At the rev-vdW-DF2//r²SCAN+rVV10 level, the removal of one surface atom as SiI(g) on partially I-substituted Si(111):H (one H per top Si atom, 5.2 H nm⁻² exchanged for I) (1.15 nm² slab cell) (remark: not checked against measurements; an upper bound) shows a ΔE_rem (minimum over sites found, any ligands supplied by the surface) of 5.57 eV.